Simulation summary

Calculations on monoclinic Ge₂P₂S₆ [P2₁/c] with r2SCAN meta-GGA yield a mean atoms-in-molecules (AIM) charge on Ge of 0.94 e, a mean atoms-in-molecules (AIM) charge on P of 1.26 e and a mean atoms-in-molecules (AIM) charge on S of -0.73 e.

With r2SCAN meta-GGA, we obtain for rhombohedral CaGa₂As₂ [R3̄m] a mean atoms-in-molecules (AIM) charge on Ca of 1.43 e, a mean atoms-in-molecules (AIM) charge on Ga of 0.54 e and a mean atoms-in-molecules (AIM) charge on As of -1.26 e.

With r2SCAN meta-GGA, we obtain for tetragonal Sc₂TiIr₅B₂ [P4/mbm] a mean atoms-in-molecules (AIM) charge on Sc of 1.70 e, a mean atoms-in-molecules (AIM) charge on Ti of 1.58 e, a mean atoms-in-molecules (AIM) charge on Ir of -1.01 e and a mean atoms-in-molecules (AIM) charge on B of 0.04 e.

With r2SCAN+rVV10, we obtain for triclinic C₂₀H₃₄N₄O₈Pd [P1̄] a mean atoms-in-molecules (AIM) charge on N of -0.20 e, a mean atoms-in-molecules (AIM) charge on H of 0.02 e, a mean atoms-in-molecules (AIM) charge on Pd of 1.00 e, a mean atoms-in-molecules (AIM) charge on C of 0.22 e and a mean atoms-in-molecules (AIM) charge on O of -0.69 e.

With r2SCAN meta-GGA, we obtain for monoclinic Ca₂CdTeO₆ [P2₁/c] a mean atoms-in-molecules (AIM) charge on Ca of 1.62 e, a mean atoms-in-molecules (AIM) charge on Cd of 1.35 e, a mean atoms-in-molecules (AIM) charge on Te of 3.41 e and a mean atoms-in-molecules (AIM) charge on O of -1.33 e.

With r2SCAN+rVV10, we obtain for monoclinic C₁₂H₉BrClN₃O₃ [Cc] a mean atoms-in-molecules (AIM) charge on C of 0.32 e, a mean atoms-in-molecules (AIM) charge on H of 0.09 e, a mean atoms-in-molecules (AIM) charge on O of -0.74 e, a mean atoms-in-molecules (AIM) charge on N of -0.75 e, a mean atoms-in-molecules (AIM) charge on Br of 0.09 e and a mean atoms-in-molecules (AIM) charge on Cl of -0.22 e.

With r2SCAN meta-GGA, we obtain for tetragonal Hf₃Zn₂ [P4/mmm] a mean atoms-in-molecules (AIM) charge on Hf of 0.72 e and a mean atoms-in-molecules (AIM) charge on Zn of -1.08 e.

Calculations on monoclinic KNaCdO₂ [C2/m] with r2SCAN meta-GGA yield a mean atoms-in-molecules (AIM) charge on K of 0.81 e, a mean atoms-in-molecules (AIM) charge on Na of 0.84 e, a mean atoms-in-molecules (AIM) charge on Cd of 0.98 e and a mean atoms-in-molecules (AIM) charge on O of -1.32 e.

With r2SCAN+U, we obtain for orthorhombic ZnMnGeO₄ [Pnma] a mean atoms-in-molecules (AIM) charge on Zn of 1.37 e, a mean atoms-in-molecules (AIM) charge on Mn of 1.57 e, a mean atoms-in-molecules (AIM) charge on Ge of 2.39 e and a mean atoms-in-molecules (AIM) charge on O of -1.33 e.

With r2SCAN+rVV10, we obtain for HfCl4 [C2/c] a mean atoms-in-molecules (AIM) charge on Hf of 2.45 e and a mean atoms-in-molecules (AIM) charge on Cl of -0.61 e.

Calculations on monoclinic K₄Mo₅O₁₅(SeO₃)₂·2H₂O [C2] with r2SCAN meta-GGA yield a mean atoms-in-molecules (AIM) charge on K of 0.90 e, a mean atoms-in-molecules (AIM) charge on Mo of 2.78 e, a mean atoms-in-molecules (AIM) charge on H of 0.62 e, a mean atoms-in-molecules (AIM) charge on Se of 2.10 e and a mean atoms-in-molecules (AIM) charge on O of -1.05 e.

With r2SCAN+U, we obtain for 6H-Ba₃CoSb₂O₉ a mean atoms-in-molecules (AIM) charge on Ba of 1.61 e, a mean atoms-in-molecules (AIM) charge on Co of 1.48 e, a mean atoms-in-molecules (AIM) charge on Sb of 2.96 e and a mean atoms-in-molecules (AIM) charge on O of -1.36 e.

With r2SCAN+rVV10, we obtain for monoclinic Sr₃Mg₂Bi₄ [C2/m] a mean atoms-in-molecules (AIM) charge on Sr of 1.39 e, a mean atoms-in-molecules (AIM) charge on Mg of 1.47 e and a mean atoms-in-molecules (AIM) charge on Bi of -1.78 e.

Calculations on orthorhombic Ca₃Ag₇Ge₄ [Imm2] with r2SCAN meta-GGA yield a mean atoms-in-molecules (AIM) charge on Ca of 1.42 e, a mean atoms-in-molecules (AIM) charge on Ag of -0.33 e and a mean atoms-in-molecules (AIM) charge on Ge of -0.49 e.

With r2SCAN+rVV10, we obtain for tetragonal LaPdSb₂ [P4/nmm] a mean atoms-in-molecules (AIM) charge on La of 1.53 e, a mean atoms-in-molecules (AIM) charge on Pd of -0.59 e and a mean atoms-in-molecules (AIM) charge on Sb of -0.47 e.

With r2SCAN meta-GGA, we obtain for monoclinic Au₅SnSb₂ [P2₁/m] a mean atoms-in-molecules (AIM) charge on Au of -0.40 e, a mean atoms-in-molecules (AIM) charge on Sn of 0.81 e and a mean atoms-in-molecules (AIM) charge on Sb of 0.60 e.